We ran DFT (PBE) on wurtzite MgO (P6$_3$mc, No. 186) and found that its shear modulus (Hill average) is 46.88 GPa, its Young's modulus (Hill average) is 123.4 GPa, its elastic constant C11 is 187.1 GPa, its elastic constant C12 is 92.71 GPa and its elastic constant C13 is 86.39 GPa. Experimentally, MgO (Fm-3m) has a Young's modulus of 332 GPa (Kodak Irtran 5). Experimentally, MgO (periclase, Fm-3m) has a shear modulus of 130.3 GPa (298 K, isotropic average).

When BAs (P-6m2) is calculated with GFN1-xTB (tight binding), the shear modulus (Hill average) is 36.67 GPa, the Young's modulus (Hill average) is 94.22 GPa, the elastic constant C11 is 397.1 GPa, the elastic constant C12 is 153.2 GPa and the elastic constant C13 is -0.69 GPa. In the lab, BAs (cubic, F-43m) shows a Young's modulus of 388 GPa (single crystal). In the lab, BAs (zincblende, F-43m) shows a shear modulus of 128 GPa (single crystal, averaged).

We ran SevenNet-0 (machine-learned potential) on orthorhombic TaOS (Cmmm, No. 65) and found that its shear modulus (Hill average) is 52.04 GPa and its Young's modulus (Hill average) is 143.2 GPa.

When wurtzite AlAs (P6$_3$mc, No. 186) is calculated with GFN1-xTB (tight binding), the shear modulus (Hill average) is 27.41 GPa, the Young's modulus (Hill average) is 72.36 GPa, the elastic constant C11 is 105.9 GPa, the elastic constant C12 is 54.00 GPa, the elastic constant C13 is 37.31 GPa and the elastic constant C33 is 134.0 GPa. In experiments on AlAs (F-43m), the shear modulus is 42.4 GPa and the Young's modulus is 116 GPa.

When trigonal La$_3$C$_2$I (P$\bar{3}$m1, No. 164) is calculated with PET-OMAD-S (machine-learned potential), the shear modulus (Hill average) is 18.68 GPa, the Young's modulus (Hill average) is 51.60 GPa, the elastic constant C11 is 106.6 GPa, the elastic constant C12 is 66.23 GPa, the elastic constant C13 is 54.14 GPa and the elastic constant C33 is 94.24 GPa.

We ran rigid-ion Morse (force field) on orthorhombic SrCaO$_2$ (Pnma, No. 62) and found that its shear modulus (Hill average) is 32.66 GPa, its Young's modulus (Hill average) is 86.42 GPa, its energy relative to the P-6m2 structure is -7.52 meV/atom, its Poisson's ratio (Hill average) is 0.323, its longitudinal speed of sound in a polycrystal is 5.478 km/s and its transverse speed of sound in a polycrystal is 2.801 km/s.

We ran rev-vdW-DF2 on h-BN and found that its shear modulus (Hill average) is 92.92 GPa, its Young's modulus (Hill average) is 227.8 GPa and its energy relative to the P-6m2 structure is 2.37 meV/atom. Experimentally, BN (P63/mmc) has a Young's modulus of 33.9 GPa (hexagonal, ceramic, 297 K, hot-pressed, 97% BN, perpendicular to molding pressure). Experimentally, BN (cubic, F-43m) has a shear modulus of 405 GPa (polycrystal, 298 K, binderless sintered, grain size 2-12 um).

We ran PET-OMat-S (machine-learned potential) on monoclinic ZrTa$_2$W$_3$C$_6$ (Cm, No. 8) and found that its shear modulus (Hill average) is 171.4 GPa and its Young's modulus (Hill average) is 433.6 GPa.